Formula; Symmetry; System; Functional; 50% quantile of the κL-weighted phonon frequency distribution [1/cm]; 90% quantile of the κL-weighted phonon frequency distribution [1/cm]
Sn2TeSe3; Pm; at 600 K; r2SCAN+rVV10; 42; 90
EuK₃O₈P₂; P2₁/m; T = 300 K; DFT-r2SCAN; 52; 180
Sc2Se3; C2/c; at 600 K; DFT-r2SCAN; 46; 123
chalcopyrite As₂MgSi; I-42d; T = 300 K; DFT-r2SCAN; 54; 119
Mg6CoMnO8; P4/mmm; at 600 K; r2SCAN+U; 96; 311
As₂BaSi; I-42d; T = 300 K; r2SCAN+rVV10; 46; 142
AlCuGeS₄; I-4; T = 600 K; DFT-r2SCAN; 40; 70
CaMgPSbSr; Cmc2₁; T = 300 K; r2SCAN+rVV10; 44; 114
aluminum chromium sulfide (AlCrS₃); Cmc2₁; T = 300 K; r2SCAN+rVV10; 70; 164
alpha-MnTe; -; T = 300 K; r2SCAN+rVV10; 62; 122
ZnFeRhO4; Imma; at 300 K; r2SCAN+U; 65; 179
zinc phosphide (ZnP); P-1; T = 600 K; DFT-r2SCAN; 55; 136
silver magnesium tin telluride (Ag₂MgSnTe₄); I-42m; T = 300 K; r2SCAN+rVV10; 21; 64
zirconium palladium bismuth antimonide (Zr₃Pd₄Bi₂Sb₂); I-42m; T = 300 K; DFT-r2SCAN; 36; 80
AgMgRhF6; P-31c; at 300 K; DFT-r2SCAN; 52; 200
NiAs-type MgTe; P6₃/mmc; T = 300 K; r2SCAN+rVV10; 59; 110